Q: What does DFT-PBEsol give for BaSnZr<sub>2</sub>O<sub>6</sub> in Pmm2?
A: The ρ<sub>calc</sub> is 6.117 g/cm3, the ⟨d<sub>NN</sub>⟩ is 2.150 Å, the a-axis lattice constant is 4.147 Å, the cell length b is 8.307 Å, the lattice parameter c is 4.212 Å and the average of the 4 shortest interatomic distances from the Sn site is 2.363 Å.

Task: estimate the PBE+D3(BJ) result for W<sub>3</sub>TiSSe<sub>7</sub> in P3m1.
Answer: ρ<sub>calc</sub> 8.290 g/cm3, ⟨d<sub>NN</sub>⟩ 2.517 Å, a-axis lattice constant 3.297 Å, lattice parameter c 25.20 Å and average of the 6 shortest interatomic distances from the Ti site 2.524 Å

Task: estimate the DFT-PBE result for CsCl-type TlI in Pm-3m.
Answer: ρ<sub>calc</sub> 6.989 g/cm3, ⟨d<sub>NN</sub>⟩ 3.711 Å, a-axis lattice constant 4.286 Å and average of the 8 shortest interatomic distances from the I site 3.711 Å
In experiments on it, the density is 7.45 g/cm³ (cubic, calculated from unit cell) and a = 4.2 Å (cP2).

Q: What does DFT-PBE give for TiO<sub>2</sub> in P4<sub>2</sub>/nmc?
A: The ρ<sub>calc</sub> is 4.334 g/cm3, the ⟨d<sub>NN</sub>⟩ is 1.896 Å, the a-axis lattice constant is 3.394 Å, the lattice parameter c is 5.312 Å and the average of the 4 shortest interatomic distances from the Ti site is 1.896 Å.
When TiO2 (phase not stated) is measured, the density is 4.24 g/cm³ (given as specific gravity).

Task: estimate the DFT-PBE result for TaNbSe<sub>5</sub> in Cmcm.
Answer: ρ<sub>calc</sub> 3.954 g/cm3, ⟨d<sub>NN</sub>⟩ 2.451 Å, a-axis lattice constant 9.672 Å, cell length b 11.98 Å, lattice parameter c 9.692 Å and average of the 2 shortest interatomic distances from the Se site 2.474 Å

Q: What does DFT-r2SCAN give for rutile HfO<sub>2</sub> in P4<sub>2</sub>/mnm (9 GPa)?
A: The ρ<sub>calc</sub> is 9.742 g/cm3, the ⟨d<sub>NN</sub>⟩ is 2.047 Å and the shortest interatomic distance involving Hf is 2.047 Å.
Experiment gives HfO2 (tetragonal, P42/nmc) at ambient pressure a density of 10010 kg/m³, or 10.01 g/cm³.

Q: What does DFT-PBE give for AlB2-type TiB<sub>2</sub> in P6/mmm?
A: The ρ<sub>calc</sub> is 4.492 g/cm3, the ⟨d<sub>NN</sub>⟩ is 1.961 Å, the a-axis lattice constant is 3.033 Å, the lattice parameter c is 3.224 Å and the average of the 12 shortest interatomic distances from the Ti site is 2.380 Å.
Experimentally, it has a density of 4.5 g/cm³ (pore-free) and a = 3.03, c = 3.21 Å (AlB2 type).

Task: estimate the DFT-PBEsol result for SrCa<sub>2</sub>CO in P3m1.
Answer: ρ<sub>calc</sub> 2.646 g/cm3, ⟨d<sub>NN</sub>⟩ 2.402 Å, a-axis lattice constant 3.815 Å, lattice parameter c 9.748 Å and average distance from the Ca site to the atoms in its nearest-neighbour shell 2.411 Å

Q: What does DFT-PBEsol give for MnCo<sub>2</sub> in P-3m1?
A: The ρ<sub>calc</sub> is 9.480 g/cm3, the ⟨d<sub>NN</sub>⟩ is 2.408 Å, the a-axis lattice constant is 2.423 Å, the lattice parameter c is 5.953 Å and the average of the 12 shortest interatomic distances from the Mn site is 2.415 Å.

Q: What does rev-vdW-DF2 give for Ge<sub>2</sub>Sc<sub>2</sub>Se<sub>5</sub> in P-3m1?
A: The ρ<sub>calc</sub> is 4.946 g/cm3, the ⟨d<sub>NN</sub>⟩ is 2.719 Å, the a-axis lattice constant is 3.915 Å, the lattice parameter c is 15.94 Å and the average of the 6 shortest interatomic distances from the Sc site is 2.742 Å.

Q: What does DFT-PBEsol give for PtCo<sub>3</sub>Ge<sub>4</sub> in Pm?
A: The ρ<sub>calc</sub> is 10.09 g/cm3, the ⟨d<sub>NN</sub>⟩ is 2.354 Å, the a-axis lattice constant is 5.343 Å, the cell length b is 3.360 Å, the lattice parameter c is 6.071 Å and the conventional unit-cell parameter β is 90.42 degrees.

Q: What does DFT-PBEsol give for CaMgS2 in Fd-3m?
A: The ρ<sub>calc</sub> is 2.699 g/cm3, the ⟨d<sub>NN</sub>⟩ is 2.670 Å and the a-axis lattice constant is 10.82 Å.

Task: estimate the DFT-r2SCAN result for Sr<sub>2</sub>TiSnO<sub>6</sub> in P4/mmm.
Answer: ρ<sub>calc</sub> 5.708 g/cm3, ⟨d<sub>NN</sub>⟩ 2.131 Å, a-axis lattice constant 3.999 Å, lattice parameter c 7.966 Å and average of the 6 shortest interatomic distances from the Ti site 1.975 Å

Q: What does DFT-PBE give for ZrRu<sub>3</sub>B<sub>2</sub> in P6/mmm?
A: The ρ<sub>calc</sub> is 9.061 g/cm3, the ⟨d<sub>NN</sub>⟩ is 2.294 Å, the a-axis lattice constant is 5.453 Å, the lattice parameter c is 2.961 Å and the average of the 4 shortest interatomic distances from the Ru site is 2.161 Å.

Task: estimate the DFT (LDA) result for Fe in Im-3m.
Answer: ρ<sub>calc</sub> 8.930 g/cm3, ⟨d<sub>NN</sub>⟩ 2.380 Å, a-axis lattice constant 2.749 Å and average of the 8 shortest interatomic distances from the Fe site 2.380 Å
Experiment gives it a density of 7.86 g/cm³ (pure) and a = 2.866 Å (α, cI2, 298 K).

Q: What does DFT (LDA) give for MnNi3 in Pm-3m (+0.8% biaxial strain in the (110) plane)?
A: The ρ<sub>calc</sub> is 9.195 g/cm3, the ⟨d<sub>NN</sub>⟩ is 2.431 Å, the shortest bond length from Ni to its first coordination sphere is 2.431 Å, the d<sub>max</sub> from Ni to its first coordination shell is 2.463 Å and the strain along the (110) plane normal is -0.550 %.